DFT results

According to r²SCAN on r²SCAN+rVV10 geometries, a surface O atom (bonded to H and Hf, and to Ru of the adsorbate; 0.1 Å above the adsorbate-free surface's top heavy atom) beside the adsorbed product of the step Ru(dmbd)(CO)3 → Ru(dmbd)(CO)2* + CO (dmbd = 2,3-dimethylbutadiene) on OH-terminated m-HfO2(-111) (terminal OH: 2.3 nm⁻², bridging OH: 2.3 nm⁻²) (coverage 0.76 per nm²) (remark: the product may have lower forms) has a Q_Bader of O (ground state) of -1.29 e and a Bader charge on core-ionised O, counting the hole's positive charge of -0.85 e.

At the DFT-r2SCAN level, a pair made of an oxygen vacancy defect and lanthanum on the zirconium site in HZO [Pc, monoclinic] (polar orthorhombic phase, Hf and Zr in alternate (001) planes, charge -1, on the O site with 2 Zr at 2.04 to 2.16 Å and 1 Hf at 2.13 Å) (remark: the vacancy's electrons may be shared out unevenly) shows a q_Bader(O) for one atom 3.0 Å from the defect center of -1.33 e, a q_Bader(O) for one atom 3.1 Å from the defect center of -1.34 e, a q_Bader(O) for one atom 3.3 Å from the defect center of -1.36 e, an O Bader charge (mean of 2 atoms, 3.4 Å from defect centre) of -1.33 e, a q_Bader(Hf) for one atom 3.4 Å from the defect center of 2.62 e and a q_Bader(O) for one atom 3.5 Å from the defect center of -1.37 e.

According to DFT-r2SCAN, a pair made of hafnium on the aluminum site and carbon on the oxygen site in sapphire (aluminum oxide) (charge +1) has a q_Bader(O) for one atom 2.1 Å from the defect center of -1.56 e, a q_Bader(Al) for one atom 2.1 Å from the defect center of 2.48 e, a q_Bader(Al) for one atom 2.2 Å from the defect center of 2.47 e, a q_Bader(O) for one atom 2.2 Å from the defect center of -1.54 e, a q_Bader(O) for one atom 2.3 Å from the defect center of -1.62 e and a q_Bader(O) for one atom 2.4 Å from the defect center of -1.56 e.

According to r²SCAN on r²SCAN+rVV10 geometries, a surface O atom (bonded to 2 Ga, and to W of the adsorbate; 0.2 Å below the adsorbate-free surface's top heavy atom) beside reacted WF6 (split into F5W (on Ga and O) and F (on Ga)) on bare β-Ga2O3(010) (coverage 0.73 per nm²) (remark: the surface is metastable, as it has a lower form; other products may be lower) has a Q_Bader of O (ground state) of -1.21 e and a Bader charge on core-ionised O, counting the hole's positive charge of -0.76 e.

According to DFT-r2SCAN, a pair made of fluorine at an interstitial site and niobium on the zirconium site in monoclinic zirconium dioxide (charge 0) has a q_Bader(O) for one atom 0.3 Å from the defect center of -1.27 e, a q_Bader(Zr) for one atom 2.0 Å from the defect center of 2.68 e, a 2-atom average QTAIM charge for the lower-valued of 2 kinds of O site 2.5 Å from the defect centre of -1.33 e, a q_Bader(O) for one atom 2.5 Å from the defect center (higher of 2 distinct values at this distance) of -1.26 e, an O Bader charge (mean of 2 atoms, 2.9 Å from defect centre) of -1.35 e and a q_Bader(O) for one atom 3.1 Å from the defect center of -1.23 e.

At the r²SCAN on r²SCAN+rVV10 geometries level, an O atom (bonded to N of the surface) of reacted O3 (split into H2NO (with NH2 from the slab, with no bond to the surface) and O2 (on Si)) on (101) facet of SiO2 in the α-cristobalite phase capped with 4.9 NH2 per nm² (coverage 0.61 per nm²) (remark: one of several forms of this termination; the surface is metastable, as it has a lower form; other products may be lower; less sure, as electrons probably drifted into a level that the hole pulls down) shows a Bader charge on core-ionised O, counting the hole's positive charge of -0.25 e and a Bader electrons gained by the adsorbate upon core-hole creation (overestimates the charge transfer) of 0.67.

At the r²SCAN on r²SCAN+rVV10 geometries level, a surface O atom (bonded to 2 H and 2 La; donating an H bond to Cl, donating an H bond to O; 0.2 Å above the adsorbate-free surface's top heavy atom) beside intact adsorbed HfCl4 on hydroxylated h-La2O3(0001) with 10.0 OH nm⁻² (coverage 0.83 per nm²) (remark: one of several forms of this termination; the surface is metastable, as it has a lower form; a bond of the surface opens) shows a Q_Bader of O (ground state) of -1.38 e.

According to r²SCAN on r²SCAN+rVV10 geometries, a surface O atom (bonded to Mo of the adsorbate; 3.5 Å above the adsorbate-free surface's top heavy atom) beside reacted MoF6 (split into F5MoO (with O from the slab, on In) and F (on In)) on hydroxylated bixbyite In2O3(111) surface with 3.4 bridging OH groups per nm² (coverage 0.56 per nm²) (remark: other products may be lower) has a Q_Bader of O (ground state) of -0.70 e.

According to r²SCAN on r²SCAN+rVV10 geometries, a surface O atom (bonded to 2 Zn, and to Cl of the adsorbate; level with the adsorbate-free surface's top heavy atom) beside reacted ClF3 (split into ClF2 (on O and Zn) and F (on Zn)) on ZnO(10-10) (wurtzite, clean surface) (coverage 0.75 per nm²) (remark: other products may be lower) has a Q_Bader of O (ground state) of -0.86 e.

At the DFT-r2SCAN level, Pt on Ti's site in rutile TiO2 [P42/mnm] (charge -2, atom: O with 2 Ti at 1.89 Å and 1 Pt at 2.05 Å, 2.1 Å from the defect) (remark: the ground state's spin is unsure) shows a QTAIM atomic charge of O in the ground state of -1.06 e and a change in O Bader charge relative to the perfect crystal of 0.11 e.

At the DFT-r2SCAN level, yttrium on the germanium site in quartz-type germania (charge -1, atom: O with 1 Ge at 1.70 Å and 1 Y at 2.11 Å, 2.1 Å from the defect) shows a QTAIM atomic charge of O in the ground state of -1.29 e and a change in O Bader charge relative to the perfect crystal of -0.03 e.